Computed values

formula & theory & interfacial energy γ [J/m²] \\
\hline
PdBi2/Si(110) contact & r²SCAN & 0.60 \\
Ti3Au/Si(110) contact & r²SCAN & 0.27 \\
NiAl/AlGaN2(0001) contact & r²SCAN & 1.76 \\
Ni3Ge/GaP(100) contact & r²SCAN & 1.05 \\
BaSi/Si(100) contact, with Sc segregation & r²SCAN & 0.23 \\
Pt/GaN(10-10) contact & r²SCAN & 1.08 \\
α-FeSi2/GaSb(100) contact & r²SCAN & 1.75 \\
Pt2Si/CdSe(0001) contact & r²SCAN & 1.20 \\